Simulation summary

Compound; Symmetry; System; Theory; Remark; Result
FeRu8; I4/mmm; -; r2SCAN+DMFT at 600 K with a fixed double counting; with mostly assumed scattering; "DMFT power factor in the paramagnetic state at 600 K 0.1 μW/(cm K²); κ_e(600 K) from paramagnetic DMFT 106.2 W/(m·K)"
NbMoO4; Cmmm; double counting: fixed, bands: r2scan, kelvin: 600; r2SCAN+DMFT at 600 K with a fixed double counting; with mostly assumed scattering; "DMFT power factor in the paramagnetic state at 600 K 8.7 μW/(cm K²); κ_e(600 K) from paramagnetic DMFT 4.1 W/(m·K)"
MnFe5Al6; C2/m; double counting: fixed, bands: r2scan, kelvin: 600; r2SCAN+DMFT at 600 K with a fixed double counting; with mostly assumed scattering; "DMFT power factor in the paramagnetic state at 600 K 0.2 μW/(cm K²); κ_e(600 K) from paramagnetic DMFT 21.2 W/(m·K)"
MnCo6Al5; Cmmm; -; r2SCAN+DMFT at 600 K with a fixed double counting; sensitive to the assumed scattering; DMFT power factor in the paramagnetic state at 600 K 1.3 μW/(cm K²)